formula & system & method & remark & force pulling the HfF back (at 137.63 fs) [eV/Å] & force pulling the HfF back (at 170.62 fs) [eV/Å] & force pulling the HfF back (at 200.13 fs) [eV/Å] & force pulling the HfF back (at 228.26 fs) [eV/Å] & force pulling the HfF back (at 258.12 fs) [eV/Å] \\
\hline
amorphous HfO2 with 6.7 OH per nm², then modified (OH replaced by F: 0.8 per nm²) & recoil ejection of HfF from the surface, kick along the outward normal to the group HfF as a whole, which has 6 Hf-O bonds to the surface and whose Hf lies 1.67 Å below the highest atom, 1.19 nm² cell at 0 K, one trajectory after a recoil of 15.4 eV & r2SCAN molecular dynamics & may be off, as the trajectory didn't conserve energy well; the fragment may still share charge with the slab where its flight was stopped; a learned potential made the glass & 1.25 & -1.94 & -0.34 & 1.44 & -0.39 \\